## (102) Nb$_5$GaB$_2$ surface (I4/mcm)
r2SCAN results
work function: 4.07 eV

## (10$\bar{1}$2) GaZr$_3$N$_2$ surface (P6$_3$/mmc)
r2SCAN results
work function: 3.74 eV

## Sc3SbTe2 (Immm), (010) surface
r2SCAN results
work function: 3.42 eV

## (151) Fe$_5$Sn surface (Cmmm)
r2SCAN+rVV10 results
work function: 4.47 eV

## Rh2ZrSi (Cmcm), (021) surface
r2SCAN results
work function: 3.80 eV

## (21$\bar{3}$1) Hf$_2$NiGa$_3$ surface (R$\bar{3}$m), no spin
PBEsol results
work function: 3.98 eV

## (121) ScCrC$_2$ surface (Pmmn)
r2SCAN results
work function: 3.73 eV

## VMo3 (Fm-3m), (111) surface
r2SCAN results
work function: 3.94 eV

## (111) CaF2-type PtGa$_2$ surface
r2SCAN results
work function: 4.33 eV

## SmAg₂Zn₃(112̄1) (P6/mmm)
r2SCAN results
work function: 3.85 eV

## (102) RbNi$_4$As$_3$ surface (P4/mmm), no spin
r2SCAN+rVV10 results
work function: 4.02 eV

## (111) Pd$_4$GeSb surface (Pnma)
r2SCAN results
work function: 4.58 eV

## (001) K$_3$In$_4$Bi$_4$ surface (I4/mmm)
LDA results
work function: 2.36 eV

## Th5CoSb3 (P63/mcm), (11-20) surface
r2SCAN+rVV10 results
work function: 3.70 eV

## Mg2ZrIn3 (Cmmm), (131) surface
r2SCAN results
work function: 4.07 eV

## (115) Ta$_2$Au surface (Fmmm)
r2SCAN results
work function: 4.39 eV

## (112) Tl$_2$Cu$_2$SnTe$_4$ surface (Ibam)
r2SCAN results
work function: 4.78 eV

## (010) MgNi$_2$Sn$_2$ surface (Pmmn), no spin
r2SCAN results
work function: 4.27 eV

## HfZr2Si2 (P4/mbm), (211) surface
r2SCAN results
work function: 3.77 eV

## (101) Tm$_2$Hg surface (Pnma)
r2SCAN+rVV10 results
work function: 3.52 eV

## (211) Rh$_2$TaGa surface (Fm$\bar{3}$m)
PBEsol results
work function: 4.32 eV

## MnAu8 (I4/mmm), (211) surface
r2SCAN+rVV10 results
work function: 5.00 eV

## (012) Nb$_2$NiAs surface (P2$_1$/m), no spin
r2SCAN results
work function: 4.26 eV

## (110) Zr$_3$Si surface (P4$_2$/n)
r2SCAN results
work function: 3.34 eV